Calculated properties

* Ti (titanium) (space group P63/mmc), interstitial He atom, other low-energy He position, CN = 4 (Ti), 1.65 Å to the nearest regular Ti lattice site: r2SCAN meta-GGA (remark: not checked against measurements) ZPE-uncorrected site energy measured from the r2SCAN-preferred helium site (3-fold coordinated by titanium) 0.20 eV
* diamond (carbon), complex formed by a substitutional Al dopant and a substitutional O dopant, Cs-symmetric defect, net charge -1: r2SCAN meta-GGA mean O–C distance (defect O to 2 C neighbours) 1.399 angstrom, total spin moment m_spin 0 μB
* Cu diffusion along the coincidence interface of Ru(0001) with O-terminated α-quartz SiO2(0001), coincidence-site match of 13:4 surface cells, θ = 13.9°, SiO2 strain -0.9%, -0.9%: r2SCAN meta-GGA (remark: this method missed its lab check; an idealized interface) segregation energy relative to the most stable site in bulk Ru (negative = favourable) -0.95 eV
* clean Mo(110) surface, C atom (bonded to 3 C, and to Mo of the surface) of intact adsorbed Pt(MeCp)Me3, areal coverage of 0.89 per square nanometer: r2SCAN ΔSCF on r2SCAN+rVV10 geometries (remark: not checked against measurements; partly dissociated, with a bond stretched by over 18%) core-level C 1s binding-energy shift (relative to C bonded to 3 C and Pt in gaseous Pt(MeCp)Me3, after adding the adsorbate-free surface's work function) -1.21 eV, initial-state part of the C 1s shift (relative to C bonded to 3 C and Pt in gaseous Pt(MeCp)Me3, after adding the adsorbate-free surface's work function) 1.26 eV, final-state (screening) part of the C 1s shift (relative to C bonded to 3 C and Pt in gaseous Pt(MeCp)Me3, after adding the adsorbate-free surface's work function) -2.47 eV